Simulation summary

When ordered AlP0.5Sb0.5 (space group P4/mmm, tetragonal) is calculated with GGA-PBE, the V/N is 20 Å3/atom.